Simulation summary

At the r2SCAN level, L21 Ru2TiSn (calculated at 600 K) shows a frequency below which heat is carried in 100 nm grains (50%) of 131 cm-1 and a frequency below which heat is carried in 100 nm grains (90%) of 224 cm-1.

According to r2SCAN, La2EuS4 in I-42d, tetragonal (calculated at 300 K) has a frequency below which heat is carried in 100 nm grains (50%) of 47 cm-1 and a frequency below which heat is carried in 100 nm grains (90%) of 108 cm-1.

According to r2SCAN, ZnAl2S4 in Fd-3m (at 600 K) has a frequency below which heat is carried in 100 nm grains (50%) of 83 cm-1 and a frequency below which heat is carried in 100 nm grains (90%) of 232 cm-1.

At the r2SCAN level, Ge in P43212 (at 600 K) shows a frequency below which heat is carried in 100 nm grains (50%) of 59 cm-1 and a frequency below which heat is carried in 100 nm grains (90%) of 132 cm-1.

At the r2SCAN+rVV10 level, Mg4Se3S in R3m (at 300 K) shows a frequency below which heat is carried in 100 nm grains (50%) of 74 cm-1 and a frequency below which heat is carried in 100 nm grains (90%) of 136 cm-1.

At the r2SCAN+U level, orthorhombic neodymium orthoferrite (calculated at 600 K) shows a frequency below which heat is carried in 100 nm grains (50%) of 70 cm-1 and a frequency below which heat is carried in 100 nm grains (90%) of 323 cm-1.

According to r2SCAN+U, BiNi2ScO6 in R3, rhombohedral (calculated at 300 K) has a frequency below which heat is carried in 100 nm grains (50%) of 79 cm-1 and a frequency below which heat is carried in 100 nm grains (90%) of 208 cm-1.

At the r2SCAN level, melilite-type Y2Be2GeO7 (calculated at 600 K) shows a frequency below which heat is carried in 100 nm grains (50%) of 79 cm-1 and a frequency below which heat is carried in 100 nm grains (90%) of 388 cm-1.

At the r2SCAN level, Na5SnP3 in P21/c, monoclinic (calculated at 300 K) shows a frequency below which heat is carried in 100 nm grains (50%) of 42 cm-1 and a frequency below which heat is carried in 100 nm grains (90%) of 165 cm-1.

According to r2SCAN, AgMnSnSe4 in Imma (at 300 K) has a frequency below which heat is carried in 100 nm grains (50%) of 34 cm-1 and a frequency below which heat is carried in 100 nm grains (90%) of 96 cm-1.

At the r2SCAN+rVV10 level, Mg2ZnBi2 in Ibam, orthorhombic (calculated at 300 K) shows a frequency below which heat is carried in 100 nm grains (50%) of 29 cm-1 and a frequency below which heat is carried in 100 nm grains (90%) of 61 cm-1.

According to r2SCAN, Zn2NI in Pnma, orthorhombic (calculated at 300 K) has a frequency below which heat is carried in 100 nm grains (50%) of 207 cm-1 and a frequency below which heat is carried in 100 nm grains (90%) of 301 cm-1.